Within r2SCAN+rVV10, the reaction Zr-O + H2 → Zr-H + H-O of one molecule with one Zr-O bond in Zr$_2$Al$_2$O$_7$ with an amorphous structure (one representative 2.21 Å bond, the attacked zirconium having 7 O neighbours and the leaving O having 2 Al and 1 Zr neighbours at 97° and 139° from the bond, at the transition state) (remark: a learned potential made the glass; the attacked bond doesn't fully break; a higher saddle may lie on the way) is found to have a r(Zr_attacked–O_leaving) of 3.13 Å, a Zr–H attack distance (target atom to the attacking atom of the molecule) of 1.87 Å, a distance between the attacking H of the molecule and the transferred H of 1.01 Å and an O···H distance (leaving atom to transferred atom) of 1.10 Å.
The band of the symmetric Si-Cl stretch of Cl bonded to Si (the higher in wavenumber of 2 such; one mode per cell) at the reacting site after the step O-H* + Si2Cl6 → O-Si(SiCl3)Cl2* + HCl (SiCl3 = trichlorosilyl) on a-SiO$_2$ terminated by OH at an areal density of 4.1 nm⁻² (1.5 nm² surface cell) was studied in r2SCAN+rVV10 (remark: one small patch, and a learned potential made the glass; the product may have lower forms), where its mean bond length ⟨r⟩ of the stretching bonds equals 2.039 Å and its Cartesian interatomic force constant along the bond equals 15.4 eV/Å².
Within HSE06//r2SCAN+rVV10, the reaction H2O(g) → O(surface) + H2(g) on Si$_{0.5}$Ge$_{0.5}$(100) with 19.6 O atoms per nm² adsorbed onto its 2×1 phase of doubly H-occupied dimers (one H on each atom) (1.23 nm² supercell) (remark: r2SCAN+rVV10 missed its lab check on metals; a rebuilt layer, which a real surface needn't reach; one random arrangement of the alloy) is found to have a ΔE$_r$ averaged over coverage from 0 to this value of -1.07 eV.
An In atom (neighbours O at 2.16, 2.20, 2.21, 2.22 and 2.49 Å; H at 1.81 Å; nearest metal Ga at 3.02 Å; 1.81 Å from the defect) at an O vacancy with one H 2.1 Å away (charge -1; as H on metal; the missing O was bonded to 1 In and 2 Ga; the metals nearest to the vacant site are Ga at 1.6 Å, Ga at 1.6 Å, In at 2.3 Å, Ga at 3.5 Å and Ga at 3.8 Å) in amorphous 2:3:1 indium-gallium-zinc oxide was studied in LAK on r2SCAN geometries (remark: such values missed their lab check, which had only other elements; a learned potential made the glass; metals trap two of the electrons, and in HSE06 such forms are almost never as stable as charge +1), where its ¹¹⁵In NQCC (C_Q) equals -302 MHz and its asymmetry parameter η of the electric field gradient tensor equals 0.28.
Within HSE, a Na$_{Al}$ center in corundum (aluminum(III) oxide) (charge 0, spin 1, about C1 symmetry, nucleus: O with 4 Al at 1.87 to 2.03 Å, 2.18 Å from the atom with the most spin) is found to have an atomic p spin population ρ$_p$ (PAW sphere) of 0.240 electrons.
A recoiling As atom in InGaAs2 (CuAu-ordered zinc blende structure, bonded to 2 Ga and 2 In, 144-atom cell at 0 K, kicked about 3° off [1-1-1], 66° from pointing at a bonded neighbour, on a line that passes 2.3 Å from the As atom 3.7 Å ahead, one trajectory after a recoil of 10.9 eV) was studied in r2SCAN molecular dynamics, where its E$_{kin}$ of the PKA at 61.61 fs equals 3.61 eV, its E$_{kin}$ of the PKA at 94.03 fs equals 1.36 eV, its E$_{kin}$ of the PKA at 135.67 fs equals 0.53 eV, its E$_{kin}$ of the PKA at 203.17 fs equals 0.24 eV, its E$_{kin}$ of the PKA at 300.67 fs equals 0.24 eV and its E$_{kin}$ of the PKA at 450.67 fs equals 0.07 eV.
Within r2SCAN-D4/SMD//B3LYP-D4, aqueous-phase scission of the silicon–oxygen bond in Si(OSiH$_3$)F$_2$-OSiH$_3$ (a molecular model for SiO$_2$) by H$_3$PO$_4$ (microsolvated by 4 extra waters, 1 mol/L etchant, associative route) (remark: this method missed its lab check) is found to have a maximum Gibbs energy rise from the reactants or any minimum to a later transition state at 25 °C of 52.2 kJ/mol and a log10 of the Eyring rate constant per bond (s⁻¹) at 25 °C and 1 M etchant of 3.6.
An O atom (neighbours In at 2.10 Å (which has 6 O), In at 2.13 Å (6 O), In at 2.18 Å (5 O), In at 2.39 Å (4 O); 3.07 Å from the defect) at an O vacancy (charge 0; the missing O was bonded to 4 In; nearest metals In at 1.9 Å, In at 2.2 Å, In at 2.3 Å, In at 2.7 Å and In at 3.9 Å) in amorphous 4:1:1 indium-gallium-zinc oxide was studied in LAK on r2SCAN geometries (remark: such values missed their lab check; a learned potential made the glass), where its nuclear quadrupole coupling constant C_Q of ¹⁷O equals 2.80 MHz and its asymmetry parameter η of the electric field gradient tensor equals 0.58.
Within HSE06 ΔSCF on r2SCAN geometries, B$_{C}$-Al$_{Si}$ in 4H-carborundum (4H polytype, charge 0, on the C site with 4 Si at 1.89 Å and the Si site with 4 C at 1.89 to 1.90 Å, atom: Si with 3 C at 1.87 to 1.93 Å and 1 B at 1.93 Å, 1.9 Å from the defect) (remark: such values missed their lab check; the frozen core may make Si's shifts 10 to 20% too large) is found to have a Si 2p XPS chemical shift vs. the equivalent site in the defect-free crystal of -0.43 eV and a ΔE$_B$(Si 2p) relative to the perfect-crystal Si site average of -0.41 eV.
the aqueous species Cu(C$_4$H$_4$O$_5$)(H$_2$O)$_3$⁻ (roughly seesaw, singlet, ligand bound by 1 carboxyl O, protonated at alcohol O; ligand, in any protonation state: L-malate) was studied in B3LYP-D4/C-PCM with no outer waters, where its internuclear distance between the most positively charged H and the O bonded to it equals 0.972 Å, its ZPE correction equals 416.4 kJ/mol and its copper coordination number (CN) equals 4.
gaseous WH2 (name: tungsten dihydride) was studied in G0W0@ωB97X-D3(BJ)//ωB97X-D3(BJ) (remark: not checked against measurements), where its electron binding energy of occupied level 7, numbered downward from the highest with degenerate levels taken together equals 12.1 eV.
W at the coincidence interface of Rh(111) with Ti(0001) (one solute atom per 1.00 nm², matched at 16:13 surface cells, rotated by 13.9°, Ti strained by 1.6% and 1.6%) was studied in RPBE (remark: not checked against measurements; an idealized interface, with no sites tried inside the Ti), where its segregation energy at the preferred site with respect to the substitutional position in bulk Rh (negative = exothermic) equals 0.25 eV.
the aqueous cleavage of the Sn-O bond of Sn(OH)3-OZn(OH)(H2O)2 (a cluster model of an oxide of In, Ga, Zn or Sn, such as IGZO or ITO) by H2O2 (keeping its O-O bond) (3 added explicit waters, c(etchant) = 1 mol/L, via initial addition of the new group to the metal) was studied in PBE0-D3(BJ)/SMD//B3LYP-D4 (remark: this method missed its lab check; includes the metal's uptake of water; the metal may hold too few waters; forms with a further bridge, which can be much lower, were left out), where its ΔG of the product complex vs. separated reactants (25 °C) equals -63.4 kJ/mol.
A Zn atom (bonded to 4 O; 3.18 Å from the defect) at interstitial H (charge -1; as H on metal; nearest metals Zn at 1.7 Å, Ga at 1.8 Å, Zn at 3.1 Å, Zn at 3.2 Å and Ga at 3.2 Å) in non-crystalline Ga-Zn oxide of metal composition Ga:Zn = 1:1 was studied in r²SCAN (remark: not checked against measurements; a learned potential made the glass; usually not the lowest form at this charge; without the cell's charged background, about 0.2 eV higher per unit of positive charge; with the core hole its sign may differ), where its initial-state ΔBE(Zn 1s) vs. the Zn mean in the defect-free film equals -0.12 eV and its change in the atom's initial-state Zn 1s binding energy on introducing the defect equals -0.33 eV.
Within r2SCAN+rVV10//rev-vdW-DF2, N_ad on acac/Ru(0001) with an acac areal density of 2.5 nm⁻² (1.59 nm² cell, acac: acetylacetonate) (remark: the same calculation in rev-vdW-DF2 missed its lab check on clean surfaces) is found to have a formation energy w.r.t. NH$_3$(g) + H$_2$(g) of -0.08 eV.
Within PBE0-D3(BJ)/SMD//B3LYP-D4, Si–Ge bond cleavage in SiH(GeH$_3$)$_2$-GeH$_3$ (SiGe cluster model) by OH⁻ and N(CH$_3$)$_4$⁺ in aqueous solution (reactants plus 3 explicit H2O, preformed etchant complex conc. 1 M, associative mechanism) (remark: this method missed its lab check; the change with temperature is unreliable; ωB97M-V's barriers for Ge and SiGe are far above those from measured etch rates) is found to have a log10 k (Eyring, per bond, k in s⁻¹, 80 °C, 1 M preassociated etchant) of 3.5.
Zr on Hf's site next to a vacancy of O in HfO2 (Pca21) (charge -1, spin 1/2, on the O site with 4 Hf at a mean 2.18 Å, about C1 symmetry, nucleus: Hf with 7 O at 2.04 to 2.22 Å, 3.93 Å from the atom with the most spin) was studied in r2SCAN on HSE06 geometries (remark: the electron may be partly the host's own), where its N↑ − N↓ in the atom's Voronoi cell equals 0.005 electrons.
Within r2SCAN+rVV10//rev-vdW-DF2, the reaction Hf(NH2)Br3* → Hf(HBr)(NH)Br2* on Hf/N-terminated HfN(100) (remark: this method puts whole depositions too far uphill) is found to have a reaction energy relative to isolated adsorbed species, without coadsorbate interactions of 3.01 eV.
an interstitial O2 molecule in amorphous Ga-Zn oxide (Ga:Zn = 5:1) (at a site beside a void where it rests at charge 0 as a triplet O2 molecule, with O bonded to no metal, and O bonded to no metal) was studied in r²SCAN (remark: a learned potential made the glass; not checked against measurements, and a related check on crystals missed; one site in one model), where its effective correlation energy U_eff equals -0.04 eV.
Bi5 cluster on Al(111) (most stable flat-lying geometry) was studied in r2SCAN+rVV10, where its smallest Bi-Bi separation within the cluster equals 3.14 Å, its d$_{min}$ to surface Al equals 2.77 Å, its total Hirshfeld spin moment of the cluster equals 0.0 μB and its adhesion energy from a single-point free-cluster reference at the supported geometry (positive if bound) equals 8.49 eV.
Within PBEsol + Kubo-Greenwood, randomly placed Zr atoms on Ti sites in TiSi$_2$ (titanium disilicide) (Fddd) (concentration 19% on the titanium sublattice, 6.2 per 100 sites overall, frozen ions, orientationally averaged) (remark: the extrapolation to zero broadening is over 20% unsure; unreliable and perhaps mostly an artifact, as the method gives even the perfect crystal a sizable resistivity) is found to have a ρ$_0$ of 3.5 μΩ cm and a ρ$_{res}$/c (c = defect concentration) of 0.57 μΩ cm per % of sites.
Within PBE0-D3(BJ) on r2SCAN+rVV10 geometries, the reaction Si-N + HCl → Si-Cl + H-N of one molecule with one Si-N bond in Si$_4$O$_5$N$_2$ with an amorphous structure (attack at Si bearing 1 O and 3 N, one 1.71 Å bond chosen as representative, leaving N attached to 3 Si with its other bonds 113° and 119° from it) (remark: not checked against measurements; a learned potential made the glass) is found to have a pre-reaction complex (PRC) formation energy from the free gas molecule and the empty glass host of 0.05 eV.
the reaction Ta(CH3)NCl2* → Ta(CH3)Cl2* + N* on N-terminated ε-TaN(10-11) was studied in harmonic transition-state theory on optB88-vdW//rev-vdW-DF2 (remark: the same calculation in rev-vdW-DF2 missed its lab check on barriers; the saddle has no imaginary mode on a rigid slab), where its 200 °C forward rate constant, log10(k/s⁻¹) equals -0.8, its 300 °C forward rate constant, log10(k/s⁻¹) equals 1.4, its 400 °C forward rate constant, log10(k/s⁻¹) equals 2.9 and its common logarithm of the rate constant of the back reaction in s⁻¹ per site, at 300 °C and unit coverages equals 8.0.
the decomposition of surface-bound Rh(CH$_2$CHCH$_2$)(CO)$_2$ to surface-bound Rh(CH$_2$CHCH)(CO)$_2$ and H on Si-terminated MnP-type RhSi(011) (b < a < c) bearing an I precoverage of 7.6 per nm² (supercell area of 1.58 nm²) was studied in harmonic transition-state theory on rev-vdW-DF2 (remark: this method missed its lab check on clean surfaces' barriers; the layer rearranges into a higher form than its reference, and a lower one may exist; only an estimate, as no saddle converged; may be too fast, as any rise to the separated fragments isn't counted), where its decadic logarithm of the reactive sticking coefficient at 300 °C in the absence of blocking by the layer equals -25.3.